PBE+D3 run on InGaSSe [R3m, no. 160] (remark: without LO-TO splitting) finished: highest Γ-point phonon frequency = 293 1/cm
DFT-PBE run on InGa3N2As2 [Pm, no. 6] finished: distance from arsenic to the closest atom in its first coordination shell = 2.388 Å, d_max from As to its first coordination shell = 2.665 Å
r²SCAN+rVV10 run on Mn5Co3 [Im-3m, no. 229] finished: magnetic moment per atom = 2.52 μ_B/atom
DFT-PBEsol run on NiCu3 [Cmmm, no. 65], +2.4% biaxial strain in (100), no Poisson relaxation finished: density of states within about 0.2 eV of the Fermi energy = 0.513 states/eV per atom, average Fermi velocity = 4.911 10⁵ m/s, strain energy = 14.56 meV/atom, average in-plane normal stress (+ tensile, − compressive) = 8.719 GPa